DFT results

compound & space group & functional & result \\
\hline
triplite-type Cd$_2$(PO$_4$)F & - & r2SCAN & electron mass (along b) 0.40 m_e; electron mass (at 2° from the normal to the ab plane) 0.42 m_e; electron mass (at 2° from a) 0.43 m_e \\
PdAuF6 & P21/c & r2SCAN & electron mass (along a) 2.7 m_e; electron mass (along b) 2.8 m_e \\
monoclinic Li$_3$PaSn$_2$Te$_6$ & C2/m & r2SCAN+rVV10 & electron mass (at 5° from a) 28 m_e; electron mass (along b) 29 m_e \\
Bi4Te3S3 & R3m & r2SCAN+rVV10 & electron mass (in the ab plane) 0.27 m_e; electron mass (along c) 1.4 m_e \\
triclinic Cr$_2$NbV$_3$(PO$_4$)$_6$ & P1 & r2SCAN+U & electron mass (at 4° from a) 38 m_e \\
trigonal LiAgMoCl$_6$ & P-31c & r2SCAN+U & electron mass (in the ab plane) 3.6 m_e; electron mass (along c) 2.5 m_e \\
Na3BiMg2O6 & C2/m & r2SCAN & electron mass (at 5° from a) 0.45 m_e; electron mass (along b) 0.46 m_e; electron mass (at 5° from the normal to the ab plane) 0.61 m_e \\
CoAs2Te2O10 & P-1 & r2SCAN+U & electron mass (at 10° from c) 0.59 m_e; electron mass (at 12° from the normal to the ac plane) 0.92 m_e; electron mass (at 10° from the normal to the bc plane) 2.1 m_e \\
FrCuFeF6 & P1 & r2SCAN+U & electron mass (at 9° from [110]) 38 m_e; electron mass (at 10° from [1−10]) 41 m_e \\
orthorhombic Al$_8$SiO$_{14}$ & Pmc2$_1$ & r2SCAN & electron mass (along a) 0.40 m_e; electron mass (along b) 0.60 m_e; electron mass (along c) 1.4 m_e \\
triclinic NaC$_3$H$_2$O$_3$N$_3$·H$_2$O & P-1 & r2SCAN+rVV10 & electron mass (along a) 2.7 m_e; electron mass (normal to the ab plane) 12 m_e \\
monoclinic KVMo$_2$O$_8$ & C2/c & r2SCAN+U & electron mass (at 3° from c) 2.8 m_e; electron mass (along b) 4.2 m_e; electron mass (at 3° from the normal to the bc plane) 28 m_e \\
monoclinic K$_2$NaTlO$_3$ & P2$_1$/c & r2SCAN & electron mass (at 10° from [101]) 0.43 m_e; electron mass (along b) 0.46 m_e; electron mass (at 25° from [10−1]) 0.48 m_e \\
triclinic C$_4$H$_6$N$_4$O$_4$ & P-1 & r2SCAN+rVV10 & electron mass (along a) 2.0 m_e; electron mass (at 22° from the normal to the ac plane) 30 m_e \\
Ag2SiTe3 & Cmc21 & r2SCAN+rVV10 & electron mass (along c) 0.24 m_e; electron mass (along a) 0.37 m_e; electron mass (along b) 0.53 m_e \\
monoclinic LiSbS$_2$ & C2/c & r2SCAN & electron mass (at 3° from a) 0.14 m_e; electron mass (along b) 0.30 m_e; electron mass (at 3° from the normal to the ab plane) 2.4 m_e \\
K4NpPu3O12 & C2/m & r2SCAN & electron mass (at 4° from a) 1.3 m_e; electron mass (along b) 6.9 m_e; electron mass (at 4° from the normal to the ab plane) 7.0 m_e \\
tetragonal Cs$_2$EuH$_4$ & I4/mmm & r2SCAN+rVV10 & electron mass (in the ab plane) 0.47 m_e \\
AlPO4 & C2 & r2SCAN & electron mass (along b) 0.58 m_e; electron mass (across that direction) 0.60 m_e \\
orthorhombic Fe$_2$OBr$_2$ & Fddd & r2SCAN+U & electron mass (along c) 1.1 m_e; electron mass (along a) 1.9 m_e; electron mass (along b) 2.5 m_e \\
triclinic V(PO$_4$)(OH) & P-1 & r2SCAN+U & electron mass (at 13° from c) 2.0 m_e; electron mass (at 3° from b) 2.7 m_e; electron mass (at 2° from the normal to the bc plane) 19 m_e \\
orthorhombic Rb$_2$KGaSb$_2$ & Ibam & r2SCAN+rVV10 & electron mass (along c) 0.43 m_e; electron mass (along a) 0.64 m_e; electron mass (along b) 0.89 m_e \\
monoclinic NaCaTaS$_4$ & P2$_1$/m & r2SCAN+rVV10 & electron mass (along b) 0.69 m_e; electron mass (at 12° from [10−1]) 1.4 m_e; electron mass (at 21° from [101]) 3.5 m_e \\
orthorhombic ErPS & Pnma & r2SCAN & electron mass (along a) 0.12 m_e; electron mass (along b) 0.47 m_e; electron mass (along c) 22 m_e \\